Calculated properties

formula  system  functional  remark  EB(Hf 4f7/2) (adsorbate-free surface E_vac = 0, calibrated to one experimental line) [eV]
clean (001)-oriented monoclinic HfO2 surface  surface Hf atom (bonded to 4 O, and to O and C of the adsorbate; 0.7 Å below the adsorbate-free surface's top heavy atom) beside reacted AlMe2(OiPr) (split into C4H10AlO (on Hf and O) and CH3 (on Hf)), coverage = 0.95/nm2  r2SCAN ΔSCF on r2SCAN+rVV10 geometries  its lab check passed, but had no case like this; the surface is metastable, as it has a lower form; its calibration, in a metal, may not carry over; other products may be lower; less sure for a transition metal in a compound  22.15